DFT results

Zr5Re24 (space group I-43m)
functional: DFT-r2SCAN
K_0: 316 GPa

YBiS3 (space group P2_1/m)
functional: r²SCAN+rVV10
K_0: 35 GPa

Li3GaSiO5 (space group Pna21)
functional: DFT-r2SCAN
K_0: 89 GPa

Fe2Ni3Pd3 (space group Pmmm)
functional: DFT-r2SCAN
K_0: 194 GPa

WRu2Zn (space group Fm-3m)
functional: DFT-r2SCAN
K_0: 282 GPa

CoAs2O4 (space group P4_2/m)
functional: r²SCAN+U
K_0: 66 GPa

Ca2Pd4InGe3 (space group P-4m2)
functional: DFT-r2SCAN
K_0: 96 GPa

Sr2Pd2Ag (space group Immm)
functional: DFT-r2SCAN
K_0: 59 GPa

NiIrB (space group Fdd2)
functional: DFT-r2SCAN
K_0: 235 GPa

CoGa4Al (space group I4/mcm)
functional: DFT-r2SCAN
K_0: 101 GPa

Y3Al11 (space group Immm)
functional: DFT-r2SCAN
K_0: 81 GPa

Co4ZnGe6 (space group I-42m)
functional: DFT-r2SCAN
K_0: 145 GPa